Calculated properties

| Formula | Symmetry | Theory | Remark | Result |
|---|---|---|---|---|
| K2PdTe2 | Immm | r2SCAN+rVV10 | - | V/N 31.9 Å3/atom |
| orthorhombic C2 Ce1 Ru1 | #38 | r2SCANh | - | ρ 7.62 g/cm^3 |
| tetragonal Hf1 Se1 Si1 | #129 | r2SCAN+rVV10 | - | formation enthalpy -1.13 eV atom⁻¹ |
| rhombohedral La1 Li1 Te2 | #166 | r2SCAN+rVV10 | - | magnetic moment 0.00 μB per atom |
| hexagonal P1 Pb4 Pt6 | #187 | r²SCAN | - | magnetic moment 0.00 μB per atom |
| orthorhombic F6 Ga1 Tl1 | #47 | r²SCAN | - | separation ΔE between the top valence band and the next lower band at the hole band edge 0.21 eV; minimum energy separation to the next conduction band for states near the CBM 3.86 eV; smallest energy separation to the next band among states near the valence band maximum 0.11 eV |
| trigonal O9 Si4 Tl2(0001) slab | #147 | r²SCAN | - | E_vac − E_VBM 5.40 eV |
| tetragonal Be1 F6 Hg2 | #121 | r2SCAN+rVV10 | - | ρ 7.32 g/cm^3; energy of cohesion 3.35 eV atom⁻¹ |
| +0.6%-strained Si with [B] = 3 × 10¹⁴ cm⁻³ | - | effective-mass theory with HSE06 parameters and dopant level | - | binding energy E_b 34.1 meV; root-mean-square radius √⟨r²⟩ 3.05 nm |
| PbBiO2I | I4mm | HSE06 | - | computed E_g (direct) 3.03 eV |
| GaAs with Be impurities at 10^19.12 cm⁻³, grown at 1000 °C under conditions corresponding to 0.3 on a scale from anion-poor (0) to anion-rich (1) | - | VASP (PBEsol with hybrid band edges) | in holes, at the solubility limit | log₁₀(doping limit/cm⁻³) 20.03 |
| Cu3Ga2Al3 | R3m | r²SCAN | - | formation enthalpy -0.17 eV atom⁻¹ |